r²SCAN gives a vacant In site near the interface of amorphous Al$_2$O$_3$ on bixbyite-phase In$_2$O$_3$(001) (in bixbyite In$_2$O$_3$, 3.7 Å from interface 1) (remark: one site in one model; a metastable level in HSE06; the same calculation in HSE06 missed its lab check) a position of the 0/-1 defect level above the bixbyite In$_2$O$_3$ valence band maximum of 1.33 eV, a position of the -1/-2 defect level above the bixbyite In$_2$O$_3$ valence band maximum of 0.66 eV and a position of the -2/-3 defect level above the bixbyite In$_2$O$_3$ valence band maximum of 1.13 eV.